Calculated properties

| Formula | Case | Theory | Remark | Thermodynamically stable charge state with E_F at the 4H-SiC valence band maximum [e] | Equilibrium charge state at E_F = E_C in 4H-SiC [e] |
|---|---|---|---|---|---|
| Si_C near the 4H-SiC(1-100)/SiO2 interface | 0.2 Å into the amorphous SiO2 from interface 1, at a site bonded to 1 O + 3 Si | TASK | one site in one model; shallow levels aren't counted | 1 | 0.00 |